Within MACE-MPA-0 (machine-learned potential), cubic Au2NiSn in F-43m, no. 216 is found to have a lowest optical phonon frequency at Γ (imaginary shown as negative) of 79.92 cm-1.